GFN1-xTB (tight binding) gives ordered WS1.5Te0.25Se0.25 [#8] (remark: doubtful: it relaxed to a cell whose proportions differ from the given one's by over 8%) a me* of 0.73 m0. TASK predicts that scandium oxysulfide [#164] has a me* of 0.81 m0. LDA gives K2H2Te [#15] (remark: doubtful) a me* of 0.43 m0. TASK gives HfZrPtSe6 [#8] a me* of 1.17 m0.